Computed values

| compound | symmetry | case | method | result |
|---|---|---|---|---|
| RbMg4Sb3 | P4/mmm | at 8 GPa | r2SCAN | lowest optical phonon at the zone centre (negative if imaginary) 72.62 cm⁻¹ |
| SbP5 | Cm | - | PET-MAD-S 1.6+D3(BJ) (machine-learned potential) | lowest optical phonon at the zone centre (negative if imaginary) 77.89 cm⁻¹; mean lattice thermal conductivity at 300 K 11.28 W/(m K); mean lattice thermal conductivity at 300 K with a single isotope of each element 11.36 W/(m K) |